compound & system & method & remark & initial-state contribution to the In 1s binding energy shift from the average over In atoms in the defect-free film [eV] & In 1s BE shift (initial state only, same atom, defective minus pristine) [eV] \\
\hline
underdense amorphous InGaZnO$_{4}$ of density 5.53 g/cm³ & In atom (bonded to 5 O; 3.29 Å from the defect) at an O vacancy (charge +2; the missing O was bonded to 2 Ga and 3 Zn; nearest metals Zn at 2.1 Å, Ga at 2.2 Å, Zn at 2.4 Å, Zn at 2.4 Å and Ga at 2.8 Å) & r2SCAN & not checked against measurements; a learned potential made the glass; includes a lasting rearrangement of the glass; without the cell's charged background, about 0.2 eV higher per unit of positive charge; with the core hole its sign may differ & 0.24 & 0.03 \\